DFT results

According to DFT-PBEsol, the band of the scissor of NH2 bonded to Si (4 modes per cell) at the reacting site before the step N-H* + HfCl4 → N-HfCl3* + HCl on Si(100)-(2×1) with 0.5 ML NH2 and 0.5 ML H (one of each on every dimer, NH2 all on one side of the row) (cell area 1.2 nm²) (remark: not checked against measurements) has an IR band intensity per simulation cell (electric field along the surface normal) of 37 km/mol. According to rev-vdW-DF2, the band of the rock of CH2 bonded to two C (mixed with the rock of CH3 bonded to C; one mode per cell) at the reacting site before the step O-Ru(EtCp)* + N2H4 → O-Ru(NHNH2)* + EtCpH (earlier: Ru(EtCp)(dmpd) binds at O-H and loses dmpd as Hdmpd; dmpd = 2,4-dimethylpentadienyl) on α-cristobalite SiO2(101) with a single-silanol density of 4.9 nm⁻² (cell area 1.6 nm²) (remark: not checked against measurements) has an IR band intensity per simulation cell (electric field along the surface normal) of 2.0 km/mol.